DFT results

When Ca₂ClN [R3̄m] is calculated with DFT (r2SCAN), the lowest optical phonon frequency at Γ (imaginary shown as negative) is 132.7 1/cm, the mean κ_lat (T = 300 K) is 7.402 W m⁻¹ K⁻¹, the κph(300 K) perpendicular to the c axis is 9.076 W m⁻¹ K⁻¹, the c-axis lattice thermal conductivity at 300 K is 4.053 W m⁻¹ K⁻¹ and the isotopically pure lattice thermal conductivity κ_pure at 300 K, averaged over x, y and z is 7.714 W m⁻¹ K⁻¹.

We ran DFT (r2SCAN) on AlCu [P6/mmm] (+2.4% uniaxial strain along [1-100]) (remark: doubtful: the k-mesh, or the interpolation on it, may be too coarse) and found that its c lattice constant is 4.135 Å.

When Mg₂Rh [P3̄m1] is calculated with DFT (PBEsol), the electron-phonon resistivity at 300 K is 11.9 micro-ohm cm.

We ran PET-OMAD-S (machine-learned potential) on Ba2AuP [Fm-3m] and found that its longitudinal wave velocity of the polycrystalline aggregate is 3.179 km/s, its transverse acoustic velocity vT in polycrystalline form is 1.789 km/s and its Debye characteristic temperature from elastic data is 192.5 K.

We ran Stillinger-Weber (force field) on Cd₄HgS₆Zn [P3m1] (lattice parameters set to Cd₄HgZnSe₆ values) and found that its lowest optical phonon frequency at Γ (imaginary shown as negative) is 36.15 1/cm.

We ran DFT (PBEsol) on Cu₂Sc₃Zr [P4/mmm] and found that its lowest optical phonon frequency at Γ (imaginary shown as negative) is 93.55 1/cm.

We ran RPA@r2SCAN on C₄Sn₃Ti [P3m1] and found that its formation energy is 0.46 eV/atom.

When BaLaP₂Pd₂ [P3̄m1] (pressurized to 6 GPa) is calculated with r2SCAN+SOC, the DOS within ~0.2 eV of EF is 0.245 states/eV per atom.

When Mg2STe [P3m1] is calculated with hybrid DFT (HSE06), the a-axis lattice constant is 4.288 Å, the c lattice constant is 13.98 Å, the mass density is 3.107 g/cc, the average nearest-neighbor distance is 2.559 Å, the shortest Mg nearest-neighbour distance is 2.431 Å and the longest Mg–neighbour distance in the first coordination sphere is 2.801 Å.

We ran rVV10 on AsOF [Pna21] (+2% uniaxial strain along [001]) (remark: doubtful: it relaxed to a cell whose proportions differ from the given one's by over 8%) and found that its lowest optical phonon frequency at Γ (imaginary shown as negative) is 55.48 1/cm.

We ran DFT (r2SCAN) on Nb₃Ta₂Ti [P4/mmm] (under uniaxial strain of +3% in the [110] direction) and found that its mean lateral strain ε_lat is -1.167 %.

We ran DFT (PBEsol) on ZrTi2TaGe2 [P4mm] and found that its DOS within ~0.2 eV of EF is 0.708 states/eV per atom, its isotropic shear modulus μ (Hill approximation) is 73.58 GPa, its E_VRH is 191.1 GPa, its elastic modulus C11 is 210.7 GPa, its elastic modulus C12 is 153.5 GPa and its elastic modulus C13 is 96.04 GPa.